compound & symmetry & theory & result & measured \\
\hline
Ba3MgTe4 & I-43m & DFT (PBE) & ρ 5.31 g/cm³; E_compound − E_competing phases 109 meV per atom; cohesive energy of the solid 3.58 eV per atom & - \\
Na2CoGaO4 & R-3m & r²SCAN+U & ρ 5.09 g/cm³; E_compound − E_competing phases 14 meV per atom & - \\
BaBeSi & P63/mmc & DFT (r2SCAN) & ρ 3.96 g/cm³; E_compound − E_competing phases 129 meV per atom; cohesive energy of the solid 3.73 eV per atom; electronic DOS g(EF) 0.33 per eV per atom & - \\
Mn2TaAs2F3 & Amm2 & r²SCAN+rVV10 & ρ 5.80 g/cm³; E_compound − E_competing phases 399 meV per atom; cohesive energy of the solid 4.49 eV per atom; electronic DOS g(EF) 0.10 per eV per atom & - \\
calcium palladium titanium oxide (CaPd₃Ti₄O₁₂) & Im3̄, cubic & DFT (r2SCAN) & ρ 5.86 g/cm³; E_compound − E_competing phases 80 meV per atom; cohesive energy of the solid 5.82 eV per atom & - \\
manganese chromium sulfide (Mn₄CrS₅) & I4̄, tetragonal & r²SCAN+rVV10 & ρ 3.48 g/cm³; E_compound − E_competing phases 83 meV per atom; cohesive energy of the solid 4.28 eV per atom & - \\
vanadium oxide (V₃O₇) & P2₁/m, monoclinic & r²SCAN+U & ρ 3.04 g/cm³ & V3O7 (C2/c): density = 3.58 g/cm³ \\
titanium manganese aluminum carbide (Ti₂Mn₂AlC₃) & P6₃/mmc, hexagonal & DFT (r2SCAN) & ρ 5.17 g/cm³; E_compound − E_competing phases 0 meV per atom; cohesive energy of the solid 5.87 eV per atom; electronic DOS g(EF) 0.25 per eV per atom & - \\
CsCuO & Cmcm & DFT (r2SCAN) & ρ 4.51 g/cm³; E_compound − E_competing phases -59 meV per atom; cohesive energy of the solid 3.54 eV per atom & - \\
lanthanum platinum aluminum germanide (LaPtAl₂Ge) & I4mm, tetragonal & DFT (PBE) & ρ 7.54 g/cm³; E_compound − E_competing phases -44 meV per atom; cohesive energy of the solid 5.03 eV per atom; electronic DOS g(EF) 0.28 per eV per atom & - \\
lead mercury bromide (PbHg₂Br₂) & Pnma, orthorhombic & r²SCAN+rVV10 & ρ 8.41 g/cm³; cohesive energy of the solid 2.07 eV per atom; electronic DOS g(EF) 0.03 per eV per atom & - \\
Ta₄NbC₃Sb & P3̄m1, trigonal & r²SCAN+rVV10 & ρ 12.25 g/cm³; E_compound − E_competing phases 45 meV per atom; cohesive energy of the solid 7.96 eV per atom; electronic DOS g(EF) 0.36 per eV per atom & - \\
Li₃Fe(O₂)₃ & R3̄, rhombohedral & r²SCAN+U & ρ 2.78 g/cm³; E_compound − E_competing phases 187 meV per atom & - \\
rubidium lutetium selenide (RbLuSe₂) & R3̄m, rhombohedral & r²SCAN+rVV10 & ρ 6.02 g/cm³; E_compound − E_competing phases -187 meV per atom; cohesive energy of the solid 4.68 eV per atom & - \\
ordered Cs₀.₇₅Rb₀.₂₅Sn & R3m, rhombohedral & DFT (r2SCAN) & ρ 3.92 g/cm³; E_compound − E_competing phases 172 meV per atom; cohesive energy of the solid 2.22 eV per atom & - \\
hafnium iridium arsenide (Hf₆IrAs₂) & P6̄2m, hexagonal & DFT (r2SCAN) & ρ 13.49 g/cm³; cohesive energy of the solid 6.51 eV per atom; electronic DOS g(EF) 0.51 per eV per atom & - \\
rubidium tantalum sulfide (Rb₃TaS₄) & I4̄3m, cubic & DFT (PBE) & ρ 3.43 g/cm³; E_compound − E_competing phases 50 meV per atom; cohesive energy of the solid 4.09 eV per atom & - \\
MnSiO₃ & Cc, monoclinic & DFT (r2SCAN) & ρ 3.13 g/cm³; E_compound − E_competing phases 67 meV per atom; cohesive energy of the solid 5.82 eV per atom & MnSiO3 (triclinic, P-1): density = 3.71 g/cm³ \\
BaCaMgTe₂Se & Cmcm, orthorhombic & DFT (r2SCAN) & ρ 4.62 g/cm³; E_compound − E_competing phases 43 meV per atom; cohesive energy of the solid 3.95 eV per atom & - \\
rubidium cobalt fluoride (RbCoF₅) & P4/m, tetragonal & r²SCAN+U & ρ 3.53 g/cm³; E_compound − E_competing phases 34 meV per atom & - \\
potassium beryllium antimonide (K₄BeSb₂) & R3̄m, rhombohedral & r²SCAN+rVV10 & ρ 2.44 g/cm³; E_compound − E_competing phases 0 meV per atom; cohesive energy of the solid 2.36 eV per atom & - \\
Y2CI2 & P-3m1 & r²SCAN+rVV10 & ρ 5.46 g/cm³; E_compound − E_competing phases -7 meV per atom; cohesive energy of the solid 5.07 eV per atom & - \\
MnPt intermetallic & Pm3̄m, cubic & DFT (r2SCAN) & ρ 14.01 g/cm³; cohesive energy of the solid 5.05 eV per atom; electronic DOS g(EF) 0.412 per eV per atom & - \\
zirconium chloride (ZrCl₂) & C2/m, monoclinic & r²SCAN+D4 & ρ 3.78 g/cm³; electronic DOS g(EF) 0.25 per eV per atom & - \\